Computed values

Task: estimate the DFT-r2SCAN result for RbN (I41/amd).
Answer: magnetization M 0.00 μB per atom